Simulation summary

Formula	Space group	Theory	Result
Pt2ScZr	Cmcm, No. 63	r2SCAN meta-GGA	width of the photon-energy range with hyperbolic dispersion 0.00 eV; avg. Im ε_inter for λ from 800 to 2500 nm 38
BiO9V3	C2221, No. 20	r2SCAN meta-GGA	average electron effective mass 9.40 m0